Calculated properties

Q: What does r2SCAN meta-GGA give for Ru2ZrSi [#225]?
A: The αe is 0.286, the polaron binding energy E_pol (electron) is 11 meV, the Fröhlich coupling constant α for holes is 0.148, the polaron binding energy Ep (holes) is 5.8 meV, the hole-polaron mass m_pol is 0.17 m_e and the average energy of the polar longitudinal-optic modes is 39 meV.

Q: What does r2SCAN meta-GGA give for Rb2Li2SiO4 [P-1]?
A: The RMS atomic displacement (Si, a axis, 298 K) is 0.080 angstrom, the rms displacement of Si along the b axis at 298 K is 0.084 angstrom, the root-mean-square displacement of silicon along the c axis at 298 K is 0.092 angstrom, the RMS atomic displacement (O, a axis, 298 K) is 0.103 angstrom, the rms displacement of O along the b axis at 298 K is 0.111 angstrom and the root-mean-square displacement of oxygen along the c axis at 298 K is 0.113 angstrom.